We ran DFT-PBEsol on Al substituting for Si (site 3 of 4) in SnSi7Ge8 [P-4m2] (1 in 14) and found that its substitution energy is 0.23 eV.
When the point defect Ta_Ca in CaPd2Ga3 [P6/mmm, no. 191] (1/6 substitution) is calculated with PET-MAD-S 1.6 (machine-learned potential), the substitution energy is 3.04 eV.
We ran PET-OMat-S (machine-learned potential) on the point defect Sn_Bi in Pd3AuBi2Sb6 [R-3, no. 148] (1/8 substitution) and found that its substitution energy is -0.17 eV.
We ran MACE-MPA-0 (machine-learned potential) on Pt substituting for Sn in alpha-Sn [Fd-3m] (1 in 32) and found that its substitution energy is -0.30 eV.
We ran r²SCAN+SOC on the point defect In_Mg in Mg2Pd8Zn [Cmmm, no. 65] (1/6 substitution) (remark: doubtful: it includes the strain energy of another functional's geometry) and found that its substitution energy is -0.02 eV.
When the point defect As_Se (site 5 of 5) in Mg2Cd4Se5Te [P1, no. 1] (1/20 substitution) is calculated with hybrid DFT (HSE06), the substitution energy is 2.72 eV.
We ran DFT (LDA) on the point defect P_Sn in distrontium stannate (Sr2SnO4) [P42/ncm, no. 138] (1/4 substitution) (remark: doubtful: it includes the strain energy of another functional's geometry) and found that its substitution energy is 0.17 eV.
When the point defect As_Si (4-fold site) in La2TiRh4Si3 [C222, no. 21] (1/9 substitution) is calculated with DFT-PBEsol, the substitution energy is -0.05 eV.
We ran LAK on the point defect Rh_Ti in osbornite (titanium(III) nitride) (1/16 substitution) (remark: doubtful: it includes the strain energy of another functional's geometry) and found that its substitution energy is 5.49 eV.
When the point defect W_Mo (site 1 of 3) in Mo3VS3Te5 [P1, no. 1] (1/6 substitution) is calculated with mBEEF (remark: doubtful: it includes the strain energy of another functional's geometry), the substitution energy is 0.45 eV.
When the point defect Ir_As (3-fold site) in arsenic(III) selenide (As2Se3) [C2/m, no. 12] (1/12 substitution) is calculated with DFT (LDA) (remark: doubtful: it includes the strain energy of another functional's geometry), the substitution energy is 0.61 eV.
When the point defect O_N in cubic antiperovskite Ni3ZnN (1/8 substitution) is calculated with DFT (r2SCAN), the substitution energy is -0.79 eV.